DFT results

Compound & Symmetry & System & Theory & Remark & Result \\
\hline
TiPt3CuAg & Pm & - & EAM (force field) & doubtful: it relaxed to a cell whose proportions differ from the given one's by over 8% & mixing enthalpy with respect to Cmmm TiPt3Ag2 and Cmmm TiPt3Cu2 12.67 meV/atom \\
Ni3Ge & - & (100)-oriented slab, ca. 9 Å thick & DFT-HSE06 & - & computed band gap 0.00 eV \\
orthorhombic Ga3InAs2P2 & Pmm2 & - & WC & - & computed band gap 0.52 eV \\
LaRuNAs & P4/nmm & (100) surface, 4.0 Å film & BLYP & doubtful: it includes the strain energy of another functional's geometry & surface energy σ 0.76 J/m² \\
Ag2GaGeTe4 & I-4 & Fe substituting for Ga, 1 in 4 & r2SCAN+rVV10 & - & density of states N(E) averaged over approximately E_F ± 0.4 eV 0.277 states/eV per atom; DOS spin polarization near E_F -9.28 %; total spin moment m_s of the cell 2.173 μ_B; maximum spin magnetic moment on a single atom 3.198 μ_B \\
(0 0 1) monoclinic HgTl2Br4 surface & C2/m & d_slab = 14.8 Å & DFT-HSE06 & - & average nearest-neighbour interatomic distance 2.848 Å; separation of the film's two opposite outermost atomic planes 12.21 Å; shortest interatomic contact 2.484 Å \\
Fe3CoPt4 & P4/mmm & - & PET-OMat-S (machine-learned potential) & - & compression modulus 180 GPa \\
tetragonal Ga2AuPt2 & P4/mbm & - & DFT (LDA) & - & density of states N(E) averaged over approximately E_F ± 0.2 eV 0.257 states/eV per atom \\
Ti8Co3Ni & C2/m & - & DFT-PBEsol & doubtful: it relaxed to a cell whose proportions differ from the given one's by over 8% & enthalpy of formation -0.31 eV atom⁻¹ \\
orthorhombic NbTa4Ge & Amm2 & - & PET-OMat-S (machine-learned potential) & - & G_Hill 51.56 GPa; E_VRH 141.0 GPa; maximum phonon frequency at Γ (simulation cell) 210.5 cm⁻¹; mixing enthalpy with respect to Cmmm Nb5Ge and Cmmm Ta5Ge 1.736 meV/atom; VRH Poisson's ratio 0.368; longitudinal sound speed in the polycrystalline material 4.214 km s⁻¹ \\
(1 1 0) tetragonal NiRuTi2Sb2 surface & I-42d & d_slab = 10.6 Å & DFT-HSE06 & - & IP 4.49 eV \\
(1 0 0) monoclinic AlGa2In2N5 surface & C2 & d_slab = 7.4 Å & DFT-r2SCAN & - & surface energy σ 2.55 J/m² \\
monoclinic Al5IrNiCo2Pt & Cm & - & DFT-PBEsol & - & density of states N(E) averaged over approximately E_F ± 0.4 eV 0.488 states/eV per atom; DOS spin polarization near E_F 3.22 %; maximum spin magnetic moment on a single atom 0.730 μ_B; mixing enthalpy with respect to R3m PtCo2Ni2Al5 and R3m PtCo2Ir2Al5 2.110 meV/atom \\
trigonal In7Mg2 & P-31m & - & DFT (LDA) & doubtful & density of states N(E) averaged over approximately E_F ± 0.2 eV 0.334 states/eV per atom \\
Hf2ZrN2 & R3m & - & DFT-PBEsol & - & C33 377.1 GPa; C44 24.50 GPa; VRH Poisson's ratio 0.401; longitudinal sound speed in the polycrystalline material 4.753 km s⁻¹; polycrystalline transverse sound velocity 1.931 km s⁻¹; Debye temperature (elastic) 271.0 K \\
trigonal W3NbS7Te & P3m1 & - & OFR2 & - & density of states N(E) averaged over approximately E_F ± 0.4 eV 0.223 states/eV per atom \\